Formula; Space group; Theory; Remark; Result
tetragonal Tl₂MnBrCl₅; I4mm, tetragonal; PBEsol; -; "E_MCA/V (easy axis positive) -0.141 MJ/m³; orbital magnetic moment of the most magnetic element -0.002 μB; alloy formation enthalpy from the Fm-3m parent compounds Tl₂MnBr₆ and Tl₂MnCl₆ 1.158 meV atom⁻¹; VRH Poisson's ratio 0.305; longitudinal wave velocity of the polycrystalline aggregate 2.484 km s⁻¹; transverse acoustic velocity vT in polycrystalline form 1.315 km s⁻¹"
tetragonal Cr₂Pd₅Pt; I4/mmm, tetragonal; PBEsol; not the ground state; "E_MCA/V (easy axis positive) 3.961 MJ/m³; orbital magnetic moment of the most magnetic element 0.059 μB; alloy formation enthalpy from the Pm-3m parent compounds CrPt₃ and CrPd₃ -9.614 meV atom⁻¹; VRH Poisson's ratio 0.307; longitudinal wave velocity of the polycrystalline aggregate 5.193 km s⁻¹; transverse acoustic velocity vT in polycrystalline form 2.739 km s⁻¹"